Computed values

Si(111) surface with 2/3 ML of F and 1/3 ML of H at a strain of +1% | GGA-PBEsol (remark: counted from the hydrogen-terminated face) | added surface stress: -0.186 N/m
zinc-blende SiC(111) (Si face, θ_F = ⅔ ML, θ_Cl = ⅓ ML) under an applied strain of +1.7% | GGA-PBEsol (remark: counted from the hydrogen-terminated face) | added surface stress: -0.386 N/m
CF3/Ge(111) under −0.5% strain | LDA (remark: counted from the hydrogen-terminated face) | added surface stress: -2.64 N/m
Ge(111) surface with 2/3 ML of H and 1/3 ML of Sb at a strain of +0.7% | GGA-PBEsol (remark: counted from the hydrogen-terminated face) | added surface stress: -0.230 N/m
⅔ NC + ⅓ P on the C face of 3C-SiC(111) at +2.5% strain | LDA (remark: counted from the hydrogen-terminated face) | added surface stress: -5.13 N/m
CH3/SiH3-functionalized Ge(111) surface (coverages of ⅔ and ⅓, respectively) at a strain of +0.5% | GGA-PBEsol (remark: counted from the hydrogen-terminated face) | added surface stress: -0.227 N/m
⅔ H + ⅓ OH on diamond (111) at +1% strain | LDA (remark: counted from the hydrogen-terminated face) | added surface stress: -0.148 N/m